r²SCAN predicts that tetragonal lithium indate (LiInO₂) (I4₁/amd) has a magnetic moment per atom of 0.00 μB/atom.

r²SCAN gives trigonal Mg₂ZnCl₆ (P3̄1m) a magnetic moment per atom of 0.00 μB/atom.

r²SCAN gives rhombohedral TlRhSe₂ (R3̄m) a magnetic moment per atom of 0.00 μB/atom.

r²SCAN gives Gd2Ni2Al (Immm) (remark: the magnetic order is undecided) a magnetic moment per atom of 0.00 μB/atom.

r2SCAN+rVV10 gives Ca2O(OH)2 (P-3m1) a magnetic moment per atom of 0.00 μB/atom.

r²SCAN predicts that C15 LaRu2 (Fd-3m) (remark: the magnetic order is undecided) has a magnetic moment per atom of 0.12 μB/atom.

r2SCAN+D4 gives orthorhombic bismuth oxysulphide (Bi₂O₂S) (Pnnm) a magnetic moment per atom of 0.00 μB/atom.

r²SCAN gives SrPdP (P21/c) a magnetic moment per atom of 0.00 μB/atom.

r2SCAN+rVV10 predicts that trigonal HgTaSeS (P3m1) (remark: the magnetic order is undecided) has a magnetic moment per atom of 0.05 μB/atom.

GGA-PBEsol gives monoclinic TiV₃MoAs₄ (Cm) a magnetic moment per atom of 0.00 μB/atom.

r²SCAN gives rhombohedral TCP (Ca₃(PO₄)₂) (R3̄m) a magnetic moment per atom of 0.00 μB/atom.

r2SCAN+rVV10 gives rhombohedral TlZrTe₂ (R3m) a magnetic moment per atom of 0.00 μB/atom.

r²SCAN predicts that rhombohedral Li₄Sr₃AlP₂ (R3m) has a magnetic moment per atom of 0.02 μB/atom.

r²SCAN predicts that cubic LiMgHfPd (F4̄3m) has a magnetic moment per atom of 0.23 μB/atom.

rev-vdW-DF2 gives monoclinic titanium tritelluride (TiTe₃) (P2₁/m) a magnetic moment per atom of 0.00 μB/atom.

r²SCAN predicts that tetragonal Li₃BaInO₄ (P4₂/m) has a magnetic moment per atom of 0.00 μB/atom.

r²SCAN predicts that trigonal ScCu₂P₂ (P3̄m1) has a magnetic moment per atom of 0.00 μB/atom.

rev-vdW-DF2 gives Y2GeI2 (R-3m) a magnetic moment per atom of 0.00 μB/atom.

r2SCAN+rVV10 predicts that TlTmTe2 (R-3m) (remark: 4f moments left out) has a magnetic moment per atom of 0.00 μB/atom.

GGA-PBE gives hexagonal CePa₂ (P6/mmm) a magnetic moment per atom of 0.00 μB/atom.

r²SCAN gives orthorhombic WSiB (Cmcm) a magnetic moment per atom of 0.00 μB/atom.

HSE06+D3 predicts that chalcopyrite copper gallium ditelluride has a magnetic moment per atom of 0.00 μB/atom.

r2SCAN+rVV10 gives tetragonal Ac₂RuTl (P4/mmm) a magnetic moment per atom of 0.00 μB/atom.

r²SCAN predicts that ThUPt4 (P4/nmm) has a magnetic moment per atom of 0.00 μB/atom.